Task: estimate the SG4 result for GaRuMg (Pmmm, No. 47) (+1.6% biaxial strain parallel to (100)).
Answer: mean atomic volume 18.3 Å3/atom

Task: estimate the DFT-PBEsol result for Y₆Ge₃Se₂S (C2/m, No. 12).
Answer: mean atomic volume 23.5 Å3/atom

Task: estimate the OFR2 result for TiNb4 (R-3m).
Answer: mean atomic volume 17.5 Å3/atom

Q: What does r²SCAN+rVV10 give for Ag2ZrCl6 (R-3) (+1% biaxial strain in the (0001) plane)?
A: The mean atomic volume is 24.4 Å3/atom.

Q: What does DFT (r2SCAN) give for InNbHf₂ (Cmmm, No. 65)?
A: The mean atomic volume is 20.9 Å3/atom.

Q: What does r²SCAN+D3(BJ)-ATM give for Ba4Zn3HgAs4 (P1)?
A: The mean atomic volume is 28.7 Å3/atom.

Q: What does PBEsol+D3 give for CuLa₂LiO₂S₂ (P4̄m2, No. 115) (+0.8% biaxial strain parallel to (100))?
A: The mean atomic volume is 16.3 Å3/atom.

Q: What does SCAN give for SnSiO₄ (Cmmm, No. 65) (ε_[001] = +1%, uniaxial)?
A: The mean atomic volume is 9.9 Å3/atom.

Q: What does PET-MAD-S 1.6 (machine-learned potential) give for SnPb₄S₄Se (R3̄m, No. 166)?
A: The mean atomic volume is 26.9 Å3/atom.

Task: estimate the DFT (r2SCAN) result for Cu₄CdCa (F4̄3m, No. 216).
Answer: mean atomic volume 15.4 Å3/atom

Task: estimate the hybrid DFT (HSE06) result for LuNi2B2C (I4/mmm) (+0.5% uniaxial strain along [001]).
Answer: mean atomic volume 10.4 Å3/atom

Task: estimate the PET-OMat-S (machine-learned potential) result for Ru₂W₂V₃Ta₅ (I4mm, No. 107).
Answer: mean atomic volume 15.9 Å3/atom

Task: estimate the rVV10 result for Sb₄S₃SeTe₂ (R3m, No. 160).
Answer: mean atomic volume 28.4 Å3/atom

Task: estimate the hybrid DFT (HSE06) result for Heusler GaRu₂Nb (Fm3̄m, No. 225).
Answer: mean atomic volume 14.4 Å3/atom

Task: estimate the DFT (LDA) result for RbBrF₂ (P6₃/mmc, No. 194) (-1% biaxial strain parallel to (0001)).
Answer: mean atomic volume 24.3 Å3/atom

Q: What does MACE-MPA-0 (machine-learned potential) give for LaCsO₂ (P6₃/mmc, No. 194)?
A: The mean atomic volume is 21.7 Å3/atom.

Task: estimate the DFT (r2SCAN) result for Ir₃Fe (I4/mmm, No. 139).
Answer: mean atomic volume 13.8 Å3/atom

Task: estimate the MACE-MPA-0 (machine-learned potential) result for Sn₂TlKBr₆ (R3, No. 146).
Answer: mean atomic volume 40.5 Å3/atom

Task: estimate the PET-OMAD-S (machine-learned potential) result for Cd₂MgS₃ (P3m1, No. 156).
Answer: mean atomic volume 24.0 Å3/atom

Task: estimate the AM05 result for Ba2LaAu (P4/mmm).
Answer: mean atomic volume 38.1 Å3/atom

Task: estimate the PET-OMat-S (machine-learned potential) result for CuYOSe (P4/nmm, No. 129).
Answer: mean atomic volume 16.6 Å3/atom

Q: What does DFT-PBEsol give for V₂LuYSe₈ (I4̄, No. 82) (+0.75% biaxial strain parallel to (001))?
A: The mean atomic volume is 24.0 Å3/atom.

Task: estimate the PET-OMat-S (machine-learned potential) result for PtHfBa₂O₆ (Fm3̄m, No. 225).
Answer: mean atomic volume 14.1 Å3/atom

Q: What does DFT (r2SCAN) give for Al₂CuIr (P6̄m2, No. 187)?
A: The mean atomic volume is 13.8 Å3/atom.